Computed values

formula	case	theory	remark	EIS − E(site⁰) − E(H2, gas) [eV]	ETS − E(site⁰) − E(H2, gas) [eV]	EFS − E(site⁰) − E(H2, gas) [eV]
O vacancy near the amorphous SiO2/amorphous InGaZnO4 interface	1.6 Å into the amorphous SiO2 from interface 1, total charge 0, reaction: the O vacancy + H2 → 2 H on its cations	HISS	one path at one site in one model; the bonds that change differ from those named; may include a change elsewhere in the stack; not checked against measurements	0.00	1.91	-0.65